- α-cristobalite SiO2(101) surface with a single-silanol density of 4.9 nm⁻², reaction O-Zr(NEtMe)3* + NH3 → O-Zr(NH2)(NEtMe)2* + HNEtMe (co-reactant's ligand exchange; following O-H* + Zr(NEtMe)4 → O-Zr(NEtMe)3* + HNEtMe; the grafted Zr is bonded to one O and one OH of the surface), in-plane supercell area 1.63 nm²: transition-state theory on RPBE//r2SCAN+rVV10 (remark: r2SCAN+rVV10 missed its lab check on barriers; a lower path may exist; the products lie above the transition state) log10 of the reaction rate per free site in s⁻¹ from the gas at 1 Torr and 100 °C -1.0, log10 of the reaction rate per free site in s⁻¹ from the gas at 1 Torr and 200 °C -0.5, log10 of the reaction rate per free site in s⁻¹ from the gas at 1 Torr and 300 °C -0.1, log10 of the reaction rate per free site in s⁻¹ from the gas at 1 Torr and 400 °C 0.2, log10 of the surface reaction rate constant in s⁻¹, starting from the adsorbed state, at 100 °C 7.2, log10 of the surface reaction rate constant in s⁻¹, starting from the adsorbed state, at 200 °C 8.2
- polar Pca2₁ phase of Hf0.5Zr0.5O2 with 18.8 cat.% Ti, stress-free, one Hf13Zr13Ti6O64 SQS, homogeneous ferroelectric reversal, oxygen shifting across the cation planes via the Pbcm phase: r2SCAN+rVV10 (remark: not checked against measurements) energy barrier for polarization reversal 105.6 meV per formula unit, E_reversed − E_initial (dopants fixed in place) -1.1 meV per formula unit, P_sp (half the switching charge along c) 71.5 μC/cm²
- HN(CH3)2–TiSi2(131) adsorption system (Strukturbericht C54 substrate, Si/Ti termination, Miller indices in the a < b < c setting): optB88-vdW//rev-vdW-DF2 (remark: the same calculation in rev-vdW-DF2 missed its lab check on binding energies) harmonic free energy of adsorption at 10 Pa and 200 °C -0.48 eV, harmonic free energy of adsorption at 10 Pa and 300 °C -0.23 eV, harmonic free energy of adsorption at 10 Pa and 400 °C 0.01 eV
- polar Pca2₁ phase of ZrO2 with 6.25 cat.% Si, (001) film with ε_xx = ε_yy = -3% in the film plane, one Zr30Si2O64 SQS supercell, homogeneous reversal via space group Pbcm, O atoms traversing the cation planes: PBEsol (remark: the same calculation in r2SCAN+rVV10 missed its lab check; real films switch at far lower fields) intrinsic coercive field from max. dE/dP along the path, forward switching 22.3 MV/cm, E_c,int from the path's maximum slope, backward direction 22.1 MV/cm
- Al(N(CH3)2)2(iPr-amd) adsorbed on Al-terminated θ-CuAl2(001), iPr-amd: N,N'-diisopropylacetamidinate: detailed balance with unit sticking on rev-vdW-DF2 (remark: this method missed its lab check on binding energies) log₁₀ of the desorption rate coefficient in s⁻¹ at 200 °C -0.1, log₁₀ of the desorption rate coefficient in s⁻¹ at 300 °C 3.8, log₁₀ of the desorption rate coefficient in s⁻¹ at 400 °C 6.5
- amorphous HfO2 with 6.7 OH per nm², tetrakis(dimethylamido)hafnium adsorbed on a full inhibitor layer of (dimethylamino)trimethylsilane (bound by SiMe3(NMe2) + H* → SiC3H9* + C2H7N; 2.5 per nm²), 1.19 nm² cell: rev-vdW-DF2//r2SCAN+rVV10 (remark: not checked against measurements; one patch of a glass that a learned potential made) adsorption energy for molecular (undissociated) adsorption, negative if favourable -0.76 eV
- La2Rh7 [R-3m], r2SCAN structure: PBEsol average Fermi velocity 2.85 ×10⁵ m/s
- SiH2Cl2 adsorbed on bare TiN(111), ending in Ti, coverage 1.08 per nm², intact: r2SCAN+rVV10 (remark: the slab's magnetism is unchecked; the slab's magnetism is probably much exaggerated; at best metastable, as a reacted form is lower in r2SCAN+rVV10) Q_Bader(adsorbate), net -1.57 e, adsorption-induced work function change 0.18 eV, adsorbate magnetic moment, Hirshfeld spin analysis, magnitude 0.20 μ_B
- hydrogenated amorphous silicon (a-Si:H) containing 10% hydrogen (H12Si108 supercell), reaction Si-Si + H2 → Si-H + H-Si of one molecule with one Si-Si bond, at one representative 2.33 Å bond, attacked Si coordinated to 4 Si, leaving Si coordinated to 4 Si at 89°, 111° and 134° to that bond: transition-state theory on r2SCAN+rVV10 (remark: not checked against measurements; a learned potential made the glass; other bonds change too; some cells of the glass have a lower form; no tunnelling or back reaction) reaction rate per bond at 400 °C in equilibrium with a gas reservoir at 1 bar (log10 of the value in s⁻¹) -6.1, reaction rate per bond at 900 °C in equilibrium with a gas reservoir at 1 bar (log10 of the value in s⁻¹) -0.5
- zinc blende silicon carbide, F-on-C substitution (F_C), ground-state configuration in each charge state: DD-r2SCAN (remark: not checked against measurements) relaxation volume of the defect with charge +3, electron chemical potential at the VBM 4.4 Å^3, relaxation volume at charge +3, Fermi level at the bottom of the conduction band 3.5 Å^3, biaxial strain coefficient of the formation energy ((001) plane, tensile strain positive) in charge state +3, Fermi energy at the valence-band maximum -88 meV/%, lowest slope of formation energy vs. tensile strain among defect orientations, uniaxial stress along [110], charge +3, Fermi level at the valence band maximum -56 meV/%, maximum strain derivative of the defect formation energy over orientations, uniaxial tension along [110], charge state +3, Fermi level at the VBM -37 meV/%
- gaseous N,N-dimethylpropylamine (NMe2Pr), N atom (bonded to 3 C), isolated, in vacuum: HSE06 ΔSCF on r2SCAN+rVV10 geometries vacuum-referenced N 1s core-level binding energy calibrated against one experimental peak 404.56 eV, XPS chemical shift of N 1s vs. N bonded to 3 H in NH3(g) -0.96 eV
- surface reaction IrF3_ads → IrF2_ads + F_ads on single-crystal Ir(111): rev-vdW-DF2 Ir-F bond length in the transition state (breaking bond) 2.69 Å, imaginary frequency of the transition state (magnitude, rigid slab) 135 cm^-1, Q_ads^TS (Bader, net) -0.69 e, zero-point energy contribution to the forward activation barrier -0.03 eV
- gas-phase dissociative electron attachment e⁻ + MoO2Me → MoO2 + CH3⁻: PBE0-D3(BJ)//ωB97X-D3(BJ) (remark: not checked against measurements) 0 K thermochemical threshold energy 3.04 eV
- gaseous SiF3(StBu), name: (tert-butanethiolato)trifluorosilane: binary-encounter-Bethe (BEB) theory on Hartree-Fock orbitals with an ωB97M-V threshold (remark: not checked against measurements) total electron impact ionisation cross-section at 70 eV 17.4 Å², total electron impact ionisation cross-section at 100 eV 17.5 Å², total electron impact ionisation cross-section at 200 eV 14.5 Å², total electron impact ionisation cross-section at 500 eV 8.83 Å², total electron impact ionisation cross-section at 1000 eV 5.44 Å²
- vacancy-compensated Ga-doped Pca2₁ HfO2, Ga on 18.8% of cation sites and vacancies on 4.69% of O sites, unstressed, one Hf26Ga6O61 special quasi-random structure, single-domain, long axis labelled 1, positive 3 along the polarization relative to the fluorite parent phase: r2SCAN+rVV10 (remark: not checked against measurements) piezoelectric coefficient e33 -1.38 C/m2, piezoelectric coefficient e31 -0.90 C/m2, piezoelectric coefficient e32 -0.99 C/m2, piezoelectric coefficient e15 -0.04 C/m2, piezoelectric coefficient e24 0.46 C/m2
- gaseous AsH(NH2), name: amidohydridoarsenic: PBE0-D3(BJ)//ωB97X-D3(BJ) (remark: not checked against measurements) vertical ionization potential 7.68 eV, adiabatic ionization energy (AIE) 7.46 eV, EA_vert 0.20 eV, adiabatic electron affinity E_ea 0.70 eV, vertical electron detachment energy of the anion 1.00 eV
- lone platinum atom on a free-standing one-layer 1H-MoSe2 membrane with one vacant Se column (two Se atoms missing): HSE06+rVV10 on r2SCAN+rVV10 geometries (remark: not checked against measurements; the top is a crossing of two electronic states; leaving the opening costs more) permeation barrier across the sheet, referenced to the landing site 1.29 eV
- rock salt magnesia, N-on-O substitution (N_O): r2SCAN with HSE06 band edges (remark: the host's gap may be too narrow; this method missed its lab check) (+1/0) level relative to the valence band maximum 1.25 eV, (+1/0) level's depth below the conduction band minimum 5.29 eV, (0/−1) level relative to the valence band maximum 2.62 eV, (0/−1) level's depth below the conduction band minimum 3.91 eV
- 180-degree domain wall lying in (100) in ferroelectric Pca21 Hf0.75Zr0.25O2, with the tetragonal pattern kept and the polar layers in register, cations ordered with one Zr in each 12-atom cell: HSE06 on r2SCAN+rVV10 geometries (remark: not checked against measurements; the cell's two walls differ) domain wall energy per unit area 206.4 mJ/m², E_m of the whole wall for one step, with O retained in its cation tetrahedron 114.3 mJ/m²
- HfF4 (100), ligand transfer F* + AlCl(CH3)2 → Cl* + AlF(CH3)2, which hands Cl to a top Hf atom (originally bonded to 6 F), 1.52 nm² slab cell: HSE06-D3(BJ)//r2SCAN+rVV10 (remark: not checked against measurements) adsorption energy of the reactant in the initial state, negative when bound -1.74 eV, reaction energy from the separated reactants to the separated products 0.00 eV, final-state energy before desorption, relative to the separated reactants -1.69 eV, desorption energy (E_des) of the gas-phase product 1.69 eV
- atomic N adsorbed on bare GaN(10-10), coverage 1.01 per nm², reacted: N2 (with N from the surface, unbound): ωB97M-V//r2SCAN+rVV10 (remark: not checked against measurements; other products may be lower) reactive adsorption energy relative to the gas-phase molecule (negative = exothermic) -3.43 eV
- HfO2:Mg (3.12 cat%) in the monoclinic P21/c phase with compensating V_O on 1.56% of sites, Hf31MgO63 SQS supercell, one configuration, matched to the polar phase's (111) plane at -1% biaxial strain, own lowest-energy orientation: r2SCAN (remark: not checked against measurements; the monoclinic phase is strongly distorted) average clamped static dielectric constant 22.1, clamped out-of-plane static permittivity, long axis ≈55° and twofold axis ≈55° from the film normal, normal within its acute angle 19.7, mean optical dielectric constant 4.47, smallest principal static relative permittivity, strain-clamped 15.0, middle principal static relative permittivity at fixed strain 21.0, largest principal low-frequency dielectric constant, clamped (fixed strain) 30.3
- interstitial O in amorphous In-Ga-Zn-O with an In:Ga:Zn atomic ratio of 4:1:1, site relaxing to an O–O peroxide dimer in the 0 charge state, with neighbors Zn at 2.04 Å and In at 2.20 and 2.46 Å on one end, In at 2.10 and 2.35 Å on the other: HISS (remark: a learned potential made the glass; not checked against measurements, and a related check on crystals missed; one site in one model) (0/−2) level's depth below the conduction band minimum 1.19 eV, (0/−2) level relative to the valence band maximum 1.81 eV
- Si vacancy near the interface of coherently strained Si0.75Ge0.25 on a Si(001) substrate, 7.5 Å into the Si from interface 1, at a site bonded to 4 Si, Fermi level at the VBM of Si0.75Ge0.25, against Si: HISS (remark: one site in one model; not checked against measurements) E_f (q = +2) 4.74 eV, E_f (q = +1) 4.65 eV, E_f (q = 0) 4.84 eV, E_f (q = -1) 5.45 eV, E_f (q = -2) 6.39 eV